Calculated properties

DFT-PBEsol run on TaNb3Ru (Cm) finished: average volume per atom = 17 Å³ per atom
PET-OMAD-S+D3(BJ) (machine-learned potential) run on InAl2Ga3Te3Se3 (#8) finished: average volume per atom = 26 Å³ per atom
DFT-r2SCAN run on Ba2NiSbO6 (#225) finished: average volume per atom = 13 Å³ per atom
PET-OMat-S (machine-learned potential) run on Pd3Ag2Sn (#65) finished: average volume per atom = 17 Å³ per atom
r2SCAN+rVV10 run on NaAg3ZrS4 (#215) finished: average volume per atom = 25 Å³ per atom
DFT-HSE06 run on Cs2CdGeS3O (#1) finished: average volume per atom = 29 Å³ per atom
DFT-r2SCAN run on RbGaF3 (#2) finished: average volume per atom = 19 Å³ per atom
MEAM (force field) run on Fe2CoNi3 (#164) finished: average volume per atom = 11 Å³ per atom